Simulation summary

Crystal & Symmetry & Functional & Remark & ω_max(Γ) [cm⁻¹] \\
\hline
BiGa3N4 & No. 25 & PET-OMat-S (machine-learned potential) & without LO-TO splitting & 629 \\
Fe5Pt4Ni & Pmmm & PBEsol & without LO-TO splitting & 259 \\
Ni5S & C2/m & HSE06 & doubtful: a missing or small moment may come from starting with too little spin, or none; without LO-TO splitting & 450 \\
Cr6Al2O & No. 164 & MACE-MPA-0 (machine-learned potential) & doubtful: it relaxed to a cell whose proportions differ from the given one's by over 8%; without LO-TO splitting & 297 \\